Computed values

r²SCAN+rVV10 predicts that an inhibitor layer of trichloro(propyl)silane (bound by Si(nPr)Cl3 → SiC3H7Cl2* + Cl*) on bare TiN(100) (1.78 nm² cell, 0.6 molecules per nm²) (remark: its electronic state is in doubt) has a fraction of the surface covered by the molecules' van der Waals spheres of 0.28, a diameter of the widest opening of 9.7 Å and a mean height of the molecules' top atoms above the surface of 5.3 Å.

r²SCAN+rVV10 gives an inhibitor layer of HCOOH (bound by HCOOH → CHO2* + ½ H2) on clean (0001) facet of Ru (1.57 nm² slab cell, inhibitor loading 0.6 molecules/nm²) a fraction of the surface covered by the molecules' van der Waals spheres of 0.09, a diameter of the widest opening of 11.1 Å and a mean height of the molecules' top atoms above the surface of 3.8 Å.

r²SCAN+rVV10 predicts that a full inhibitor layer of phenylphosphonic acid (bound by PhPO3H2 + OH* → PC6H6O3* + H2O) on methyl-functionalized amorphous SiO2 (model of SiOCH) with 2.8 Si-CH3/nm² and 1.4 OH/nm² (1.45 nm² slab cell, inhibitor loading 0.7 molecules/nm²) (remark: another form might fill its gaps; one patch of a glass that a learned potential made; the slab may have a lower form; this layer may not form) has a fraction of the surface covered by the molecules' van der Waals spheres of 0.27, a diameter of the widest opening of 8.9 Å and a mean height of the molecules' top atoms above the surface of 3.4 Å.

r²SCAN+rVV10 predicts that an inhibitor layer of butanethiol (bound by BuSH → C4H9S* + H*, opening a bond of the surface) on amorphous Si3N4 with 4.3 × 10¹⁴ F/cm² and 4.3 × 10¹⁴ NH/cm² (1.16 nm² slab cell, inhibitor loading 0.9 molecules/nm²) (remark: one patch of a glass that a learned potential made; sensitive to the site; the slab has a lower form; this layer may not form) has a fraction of the surface covered by the molecules' van der Waals spheres of 0.31, a diameter of the widest opening of 7.5 Å and a mean height of the molecules' top atoms above the surface of 3.7 Å.

r²SCAN+rVV10 gives an inhibitor layer of butyltrihydroxysilane (bound by Si(nBu)(OH)3 + OH* → SiC4H11O3* + H2O) on non-crystalline Al2O3 with 7.2 surface OH groups per square nanometer (1.11 nm² slab cell, inhibitor loading 0.9 molecules/nm²) (remark: one patch of a glass that a learned potential made; sensitive to the site; the slab has a lower form) a fraction of the surface covered by the molecules' van der Waals spheres of 0.36, a diameter of the widest opening of 6.9 Å and a mean height of the molecules' top atoms above the surface of 3.1 Å.

r²SCAN+rVV10 gives an inhibitor layer of CF3COOH (bound by CF3COOH → C2O2F3* + ½ H2) on clean (111) facet of Cu (1.48 nm² slab cell, inhibitor loading 0.7 molecules/nm²) a fraction of the surface covered by the molecules' van der Waals spheres of 0.13, a diameter of the widest opening of 10.5 Å and a mean height of the molecules' top atoms above the surface of 4.7 Å.

r²SCAN+rVV10 predicts that an inhibitor layer of aniline (bound by aniline + OH* → C6H6N* + H2O) on non-crystalline HfO2 with 6.7 surface OH groups per square nanometer (1.19 nm² slab cell, inhibitor loading 0.8 molecules/nm²) (remark: one patch of a glass that a learned potential made) has a fraction of the surface covered by the molecules' van der Waals spheres of 0.27, a diameter of the widest opening of 7.9 Å and a mean height of the molecules' top atoms above the surface of 3.0 Å.

r²SCAN+rVV10 predicts that an inhibitor layer of 1,2,4-triazole (bound by triazole → C2H3N3*) on clean (110) facet of W (1.48 nm² slab cell, inhibitor loading 0.7 molecules/nm²) (remark: sensitive to the site) has a fraction of the surface covered by the molecules' van der Waals spheres of 0.18, a diameter of the widest opening of 9.0 Å and a mean height of the molecules' top atoms above the surface of 2.9 Å.